{"formula": "fluorite-type NiSi2 (111)", "case": "film thickness 9.3 Å", "xc": "DFT-PBEsol", "mean distance to the nearest neighbour [Å]": 2.311, "distance between the film's outermost nuclei [Å]": 7.562, "shortest distance between two atoms [Å]": 2.299}
{"formula": "Fe2RuPb", "sg": "Fm-3m", "case": "(110) surface, 8.7 Å film", "xc": "DFT-PBEsol", "mean distance to the nearest neighbour [Å]": 2.513, "distance between the film's outermost nuclei [Å]": 7.905, "shortest distance between two atoms [Å]": 2.399}
{"formula": "CHfTi (11-20)", "sg": "R3m", "case": "film thickness 7.9 Å", "xc": "DFT-PBEsol", "mean distance to the nearest neighbour [Å]": 2.102, "distance between the film's outermost nuclei [Å]": 6.379, "shortest distance between two atoms [Å]": 2.006}
{"formula": "B2 WMo", "sg": "Pm-3m", "case": "(110) surface, 6.7 Å film", "xc": "DFT-PBEsol", "mean distance to the nearest neighbour [Å]": 2.661, "distance between the film's outermost nuclei [Å]": 4.339, "shortest distance between two atoms [Å]": 2.643}
{"formula": "LaNbO8Si2 (100)", "sg": "I-4m2", "case": "film thickness 7.0 Å", "xc": "DFT-PBE", "mean distance to the nearest neighbour [Å]": 1.739, "distance between the film's outermost nuclei [Å]": 6.010, "shortest distance between two atoms [Å]": 1.589}
{"formula": "PdNiSi2", "sg": "Pmc21", "case": "(010) surface, 5.8 Å film", "xc": "DFT-PBEsol", "mean distance to the nearest neighbour [Å]": 2.326, "distance between the film's outermost nuclei [Å]": 4.700, "shortest distance between two atoms [Å]": 2.293}
{"formula": "ordered Zr0.5Ti0.5O2 (100)", "sg": "C2/m", "case": "film thickness 15.4 Å", "xc": "DFT-PBE", "mean distance to the nearest neighbour [Å]": 1.979, "distance between the film's outermost nuclei [Å]": 14.21, "shortest distance between two atoms [Å]": 1.914}
{"formula": "ordered In0.5Ga0.5Sb (11-20)", "sg": "P3m1", "case": "film thickness 8.9 Å", "xc": "DFT-PBEsol", "mean distance to the nearest neighbour [Å]": 2.679, "distance between the film's outermost nuclei [Å]": 7.521, "shortest distance between two atoms [Å]": 2.614}
{"formula": "TaNbAl6", "sg": "C2/m", "case": "(010) surface, 3.9 Å film", "xc": "DFT-PBE", "mean distance to the nearest neighbour [Å]": 2.657, "distance between the film's outermost nuclei [Å]": 2.046, "shortest distance between two atoms [Å]": 2.643}
{"formula": "rutile MoO2 (100)", "case": "film thickness 4.7 Å", "xc": "DFT-PBE", "mean distance to the nearest neighbour [Å]": 1.911, "distance between the film's outermost nuclei [Å]": 4.309, "shortest distance between two atoms [Å]": 1.904}
{"formula": "Ge2RbRu2 (010)", "sg": "Fddd", "case": "film thickness 10.6 Å", "xc": "DFT-PBE", "mean distance to the nearest neighbour [Å]": 2.588, "distance between the film's outermost nuclei [Å]": 9.089, "shortest distance between two atoms [Å]": 2.388}
{"formula": "BiSbTe3", "sg": "R3m", "case": "2D form, 1L nanosheet", "xc": "PBE+D3(BJ)", "mean distance to the nearest neighbour [Å]": 3.046, "height between the outermost atoms [Å]": 7.490, "lattice constant a [Å]": 4.284}
{"formula": "Sn", "case": "film with its surfaces parallel to the (001) planes, t ≈ 9 Å, outermost Sn atoms replaced with As", "xc": "DFT-PBEsol", "mean distance to the nearest neighbour [Å]": 2.848, "height between the outermost atoms [Å]": 6.151, "distance from a replaced site to the nearest atom of the rest of the film [Å]": 2.665}
{"formula": "Ga5AsSb4", "sg": "Imm2", "case": "(100) surface, 6.5 Å film", "xc": "DFT-PBE", "mean distance to the nearest neighbour [Å]": 2.609, "distance between the film's outermost nuclei [Å]": 4.957, "shortest distance between two atoms [Å]": 2.477}
{"formula": "GeNiPdSi (010)", "sg": "Pmn21", "case": "film thickness 5.7 Å", "xc": "DFT-PBE", "mean distance to the nearest neighbour [Å]": 2.374, "distance between the film's outermost nuclei [Å]": 4.742, "shortest distance between two atoms [Å]": 2.297}
{"formula": "orthorhombic NiSi (001)", "sg": "Pnma", "case": "film thickness 14.0 Å", "xc": "DFT-PBE", "mean distance to the nearest neighbour [Å]": 2.286, "distance between the film's outermost nuclei [Å]": 12.79, "shortest distance between two atoms [Å]": 2.264}
{"formula": "Cu2InLaO4 (010)", "sg": "C2/m", "case": "film thickness 5.5 Å", "xc": "DFT-PBE", "mean distance to the nearest neighbour [Å]": 1.918, "distance between the film's outermost nuclei [Å]": 3.610, "shortest distance between two atoms [Å]": 1.801}
{"formula": "AlAu2Mg (10-10)", "sg": "P63/mmc", "case": "film thickness 11.5 Å", "xc": "DFT-PBE", "mean distance to the nearest neighbour [Å]": 2.656, "distance between the film's outermost nuclei [Å]": 9.981, "shortest distance between two atoms [Å]": 2.555}
{"formula": "C2SiZr (11-20)", "sg": "P3m1", "case": "film thickness 5.0 Å", "xc": "DFT-PBEsol", "mean distance to the nearest neighbour [Å]": 1.948, "distance between the film's outermost nuclei [Å]": 3.710, "shortest distance between two atoms [Å]": 1.793}
{"formula": "ordered Ga0.8Al0.2Sb (100)", "sg": "Imm2", "case": "film thickness 4.3 Å", "xc": "DFT-r2SCAN", "mean distance to the nearest neighbour [Å]": 2.607, "distance between the film's outermost nuclei [Å]": 2.745, "shortest distance between two atoms [Å]": 2.602}
{"formula": "PdNiAl3", "sg": "P3m1", "case": "(11-20) surface, 8.1 Å film", "xc": "DFT (LDA)", "mean distance to the nearest neighbour [Å]": 2.426, "distance between the film's outermost nuclei [Å]": 6.178, "shortest distance between two atoms [Å]": 2.343}
{"formula": "BaMoS4 (001)", "sg": "I41/a", "case": "film thickness 16.2 Å", "xc": "DFT-r2SCAN", "mean distance to the nearest neighbour [Å]": 2.355, "distance between the film's outermost nuclei [Å]": 14.82, "shortest distance between two atoms [Å]": 2.179}
{"formula": "AlGaO3 (10-11)", "sg": "R-3", "case": "film thickness 8.1 Å", "xc": "DFT-PBE", "mean distance to the nearest neighbour [Å]": 1.818, "distance between the film's outermost nuclei [Å]": 7.982, "shortest distance between two atoms [Å]": 1.745}
{"formula": "In2MgSb (010)", "sg": "Cm", "case": "film thickness 4.1 Å", "xc": "DFT-PBEsol", "mean distance to the nearest neighbour [Å]": 2.898, "distance between the film's outermost nuclei [Å]": 3.111, "shortest distance between two atoms [Å]": 2.846}